DFT results

| Formula | Symmetry | Functional | Compression modulus [GPa] |
|---|---|---|---|
| AgNa4Cl5 | Immm | r2SCAN | 31 |